Simulation summary

LaYAl2O6 (P4/mmm, no. 123) (at 5 GPa) was studied in PW91, where its calculated Eg^dir equals 3.584 eV.
KLiHI (P4mm, no. 99) (+3% biaxial strain in the (100) plane) was studied in HSE06@PBE, where its calculated Eg^dir equals 4.552 eV.